formula, space group, system, functional, remark, result
Cu2RhMg3(10-10) surface, P-3m1, 7.6 Å thick film, BEEF-vdW, -, E_vac − EF 3.92 eV
Ga3In4P3Sb4, P1, "magnesium substituting for indium (site 2 of 4), 1 out of 8", DFT (r2SCAN), -, unit cell dimension a 4.215 angstrom; lattice parameter b 9.711 angstrom; c-axis lattice parameter 10.63 angstrom; mean distance between the dopant and its 4 nearest neighbours 2.744 angstrom; ΔV_atom/V_atom -0.678 %
Heusler AlCu2Sc, -, -, hybrid DFT (HSE06), -, density of electronic states g(E) within roughly 0.2 eV on either side of the Fermi level 0.264 states/eV per atom; average vF 7.679 10⁵ m/s
Cd5ZnSe2Te4, P3m1, "Sb substituting for Te (site 2 of 4), 1 in 16", r²SCAN+D3(BJ), "doubtful: the moment doesn't fit the electron count, so bands are partly filled on this k-mesh", net μ_spin per cell 0.778 μB; maximum site-projected spin moment 0.186 μB